First-principles data

When cubic ScCu2Zn (Fm-3m) (constrained to the ScAu2Zn lattice) is calculated with r2SCAN meta-GGA, the mean distance to the closest neighbouring atom is 2.826 Å and the average Cu-site bond length (8 nearest neighbors) is 2.826 Å.

We ran r2SCAN+D3(BJ) on monoclinic AgAuS2 (C2/m) (under uniaxial strain of +2% in the [100] direction, other dimensions fixed) and found that its mean distance to the closest neighbouring atom is 2.393 Å, its minimum distance from Ag to its nearest neighbors is 2.448 Å and its maximum first-shell Ag–neighbour separation r_max is 2.448 Å.

When rhombohedral AuPd2Sn2Sb (R-3m) (constrained to the AuIn2Sn2Sb lattice) is calculated with r2SCAN meta-GGA, the mean distance to the closest neighbouring atom is 2.648 Å and the average Pd-site bond length (8 nearest neighbors) is 3.196 Å.

When tetradymite-type Bi2Te2Se (R-3m) (+3% uniaxial strain along [1-100], other dimensions held) is calculated with r2SCAN+D3(BJ), the mean distance to the closest neighbouring atom is 3.062 Å, the minimum distance from Te to its nearest neighbors is 3.051 Å and the maximum first-shell Te–neighbour separation r_max is 3.069 Å.

We ran r2SCAN+rVV10 on rhombohedral ScGeSbTe4 (R3m) (biaxially strained by +3% in the (0001) plane, cell otherwise fixed) and found that its mean distance to the closest neighbouring atom is 2.930 Å, its minimum distance from Ge to its nearest neighbors is 2.848 Å and its maximum first-shell Ge–neighbour separation r_max is 2.848 Å.

We ran r2SCAN meta-GGA on SrIn4 (I4/mmm) (on the lattice of KIn4) and found that its mean distance to the closest neighbouring atom is 3.090 Å and its average Sr-site bond length (16 nearest neighbors) is 3.860 Å.

When orthorhombic MoAl2 (Cmmm) (constrained to the TaAl2 lattice) is calculated with r2SCAN meta-GGA, the mean distance to the closest neighbouring atom is 2.677 Å and the average Mo-site bond length (12 nearest neighbors) is 2.850 Å.

We ran r2SCAN meta-GGA on tetragonal ordered Ga0.5Al0.5N (P4/nmm) ([110], [001] shear strain component = +1.5%) and found that its mean distance to the closest neighbouring atom is 2.025 Å, its minimum distance from Al to its nearest neighbors is 1.994 Å and its maximum first-shell Al–neighbour separation r_max is 2.067 Å.

We ran r2SCAN meta-GGA on cubic BaCd4La (F-43m) (constrained to the BaMg4La lattice) and found that its mean distance to the closest neighbouring atom is 3.362 Å and its average Cd-site bond length (6 nearest neighbors) is 3.201 Å.

When VSiC2 (R3m) (on the lattice of MoSiC2) is calculated with r2SCAN meta-GGA, the mean distance to the closest neighbouring atom is 1.926 Å and the average V-site bond length (4 nearest neighbors) is 2.004 Å.

When tetragonal MgTaSb (P4/nmm) (constrained to the MgHfSb lattice) is calculated with r2SCAN meta-GGA, the mean distance to the closest neighbouring atom is 2.985 Å and the average Ta-site bond length (12 nearest neighbors) is 3.040 Å.

We ran r2SCAN meta-GGA on wurtzite ZnTe (P63mc) (+1.8% shear strain between [1-100] and [11-20]) and found that its mean distance to the closest neighbouring atom is 2.641 Å, its minimum distance from Zn to its nearest neighbors is 2.641 Å and its maximum first-shell Zn–neighbour separation r_max is 2.652 Å.